Simulation summary

Task: estimate the HISS result for a (100)-oriented Ag5PdBa6 surface (space group Cmmm) (8.4 Å thick).
Answer: work function 2.39 eV

Task: estimate the BLYP result for a (010)-oriented K2N2F surface (space group C2/m) (3.8 Å thick).
Answer: work function 0.81 eV

Q: What does r2SCAN meta-GGA give for a (10-10)-oriented Co2Sc surface (space group P6_3/mmc) (4.1 Å thick)?
A: The work function is 3.09 eV.

Task: estimate the GGA-PBEsol result for a (001) surface slab of CsF2 (roughly 11 Å in thickness, outermost F sites occupied by Br).
Answer: work function 5.70 eV

Q: What does HSE06 hybrid DFT give for a (11-20) film of Mg2Pd3Sb (about 9 Å thick (on the ordered crystal's own axes))?
A: The work function is 4.11 eV.

Q: What does GGA-PBEsol give for a (100) film of Au6AgIn2 (about 9 Å thick, with Cu for the outermost In)?
A: The work function is 4.87 eV.

Task: estimate the GGA-PBEsol result for the (11-20) surface of HfZrCSb (space group P-3m1) (6.8 Å film).
Answer: work function 3.86 eV

Q: What does r2SCAN meta-GGA give for the (100) surface of PrCrO4 (space group I41/amd) (7.2 Å film)?
A: The work function is 4.97 eV.